Computed values

At the PET-OMat-S (machine-learned potential) level, V4GaGeC2 [P-6m2] shows a c44 of 143.8 GPa, a Poisson's ratio νH in the Hill approximation of 0.221, a longitudinal sound speed in the polycrystalline material of 7.111 km/s, an isotropic aggregate VS of 4.254 km/s and a ΘD (elastic) of 613.0 K.
According to PET-MAD-S 1.6 (machine-learned potential), BeZn4Se5 [I-4m2] has a c44 of 44.35 GPa, a Poisson's ratio νH in the Hill approximation of 0.275, a longitudinal sound speed in the polycrystalline material of 4.590 km/s, an isotropic aggregate VS of 2.558 km/s and a ΘD (elastic) of 304.6 K.
At the PET-OMAD-S (machine-learned potential) level, Ca4GeS5 [I4] shows a c44 of 26.64 GPa, a Poisson's ratio νH in the Hill approximation of 0.233, a longitudinal sound speed in the polycrystalline material of 5.984 km/s, an isotropic aggregate VS of 3.530 km/s and a ΘD (elastic) of 415.7 K.
At the PET-OMAD-S (machine-learned potential) level, ordered SrS0.5Te0.5 [R-3m] shows a c44 of 35.49 GPa, a Poisson's ratio νH in the Hill approximation of 0.248, a longitudinal sound speed in the polycrystalline material of 4.237 km/s, an isotropic aggregate VS of 2.454 km/s and a ΘD (elastic) of 258.1 K.
At the DFT-LDA level, Mg2YAg [F-43m] shows a c44 of 41.88 GPa, a Poisson's ratio νH in the Hill approximation of 0.309, a longitudinal sound speed in the polycrystalline material of 4.488 km/s, an isotropic aggregate VS of 2.360 km/s and a ΘD (elastic) of 286.2 K.
At the hybrid DFT (HSE06) level, half-Heusler MgPtSn shows a c44 of 35.48 GPa, a Poisson's ratio νH in the Hill approximation of 0.346, a longitudinal sound speed in the polycrystalline material of 4.036 km/s, an isotropic aggregate VS of 1.956 km/s and a ΘD (elastic) of 237.9 K.
At the DFT (PBEsol) level, GaAl5N4P2 [P3m1] shows a c44 of 59.91 GPa, a Poisson's ratio νH in the Hill approximation of 0.287, an empirically estimated Vickers hardness of 10.31 GPa, a longitudinal sound speed in the polycrystalline material of 8.256 km/s, an isotropic aggregate VS of 4.510 km/s and a ΘD (elastic) of 632.1 K.
According to SevenNet-l3i5 (machine-learned potential), TaNiRhZn [I-4m2] (remark: doubtful: it relaxed to a cell whose proportions differ from the given one's by over 8%) has a c44 of 62.75 GPa and a Poisson's ratio νH in the Hill approximation of 0.416.
According to SevenNet-l3i5 (machine-learned potential), TaPd [P4/mmm] has a c44 of 66.91 GPa, a Poisson's ratio νH in the Hill approximation of 0.398, a longitudinal sound speed in the polycrystalline material of 4.287 km/s, an isotropic aggregate VS of 1.767 km/s and a ΘD (elastic) of 234.0 K.
According to DFT (PBEsol), TiFeCoGa [F-43m] has a c44 of 133.5 GPa, a Poisson's ratio νH in the Hill approximation of 0.258, a longitudinal sound speed in the polycrystalline material of 6.816 km/s, an isotropic aggregate VS of 3.891 km/s and a ΘD (elastic) of 566.1 K.
According to PET-OMat-S (machine-learned potential), BaCaSb [P4/nmm] has a c44 of 12.42 GPa and a Poisson's ratio νH in the Hill approximation of 0.272.
According to PET-OMAD-S (machine-learned potential), RbBeP [P-6m2] has a c44 of 20.75 GPa, a Poisson's ratio νH in the Hill approximation of 0.180, a longitudinal sound speed in the polycrystalline material of 5.246 km/s, an isotropic aggregate VS of 3.277 km/s and a ΘD (elastic) of 385.5 K.
At the PET-OMAD-S (machine-learned potential) level, GaB4As4Sb [I-4] shows a c44 of 96.65 GPa, a frequency of the highest optical mode at Γ in the computed cell of 645.5 cm-1, a Poisson's ratio νH in the Hill approximation of 0.207, an empirically estimated Vickers hardness of 12.19 GPa, a longitudinal sound speed in the polycrystalline material of 6.261 km/s and an isotropic aggregate VS of 3.807 km/s.
At the MACE-MPA-0+D3(BJ) (machine-learned potential) level, CaAl2ZrO6 [R3] shows a c44 of 87.59 GPa, a Poisson's ratio νH in the Hill approximation of 0.244, a longitudinal sound speed in the polycrystalline material of 7.861 km/s, an isotropic aggregate VS of 4.577 km/s and a ΘD (elastic) of 696.6 K.
At the DFT-LDA level, ordered InP0.5Sb0.5 [R3m] shows a c44 of 22.88 GPa, a Poisson's ratio νH in the Hill approximation of 0.303, an empirically estimated Vickers hardness of 3.796 GPa, a longitudinal sound speed in the polycrystalline material of 4.041 km/s, an isotropic aggregate VS of 2.149 km/s and a ΘD (elastic) of 232.3 K.
According to MACE-MPA-0 (machine-learned potential), SrNiMnZn [R3m] has a c44 of 12.75 GPa, a Poisson's ratio νH in the Hill approximation of 0.296, a longitudinal sound speed in the polycrystalline material of 4.097 km/s, an isotropic aggregate VS of 2.207 km/s and a ΘD (elastic) of 262.4 K.
At the PET-OMAD-S (machine-learned potential) level, Al5N2As2Sb [R3m] shows a c44 of 33.52 GPa, a Poisson's ratio νH in the Hill approximation of 0.331, a longitudinal sound speed in the polycrystalline material of 5.388 km/s, an isotropic aggregate VS of 2.706 km/s and a ΘD (elastic) of 343.9 K.
According to PET-OMat-S (machine-learned potential), Co3TlAl2 [P4/mmm] has a c44 of 59.96 GPa, a Poisson's ratio νH in the Hill approximation of 0.306, a longitudinal sound speed in the polycrystalline material of 4.972 km/s, an isotropic aggregate VS of 2.630 km/s and a ΘD (elastic) of 369.9 K.
At the PET-OMAD-S (machine-learned potential) level, Pb2SnS2Te [P-3m1] shows a c44 of 45.76 GPa, a Poisson's ratio νH in the Hill approximation of 0.282, a longitudinal sound speed in the polycrystalline material of 3.429 km/s, an isotropic aggregate VS of 1.890 km/s and a ΘD (elastic) of 208.1 K.
At the MACE-MPA-0 (machine-learned potential) level, V3W5 [P4/mmm] shows a c44 of 76.98 GPa, a Poisson's ratio νH in the Hill approximation of 0.356, a longitudinal sound speed in the polycrystalline material of 5.463 km/s, an isotropic aggregate VS of 2.580 km/s and a ΘD (elastic) of 349.4 K.
At the PET-OMat-S (machine-learned potential) level, Pd2Cu3In3 [P-62m] (remark: doubtful: it relaxed to a cell whose proportions differ from the given one's by over 8%) shows a c44 of 41.15 GPa, a Poisson's ratio νH in the Hill approximation of 0.397, a longitudinal sound speed in the polycrystalline material of 3.748 km/s, an isotropic aggregate VS of 1.549 km/s and a ΘD (elastic) of 201.7 K.
At the PET-OMat-S (machine-learned potential) level, HfCuNi [I4mm] shows a c44 of 59.49 GPa, a Poisson's ratio νH in the Hill approximation of 0.327, a longitudinal sound speed in the polycrystalline material of 4.416 km/s, an isotropic aggregate VS of 2.239 km/s and a ΘD (elastic) of 305.8 K.
At the PET-MAD-S 1.6 (machine-learned potential) level, Mg2Cd4SeTe5 [P3m1] shows a c44 of 10.61 GPa, a Poisson's ratio νH in the Hill approximation of 0.352, a longitudinal sound speed in the polycrystalline material of 3.315 km/s, an isotropic aggregate VS of 1.583 km/s and a ΘD (elastic) of 164.3 K.
According to MACE-MPA-0 (machine-learned potential), Ti4IrAg [P4/mmm] has a c44 of 90.25 GPa, a Poisson's ratio νH in the Hill approximation of 0.320, a longitudinal sound speed in the polycrystalline material of 5.213 km/s, an isotropic aggregate VS of 2.684 km/s and a ΘD (elastic) of 352.5 K.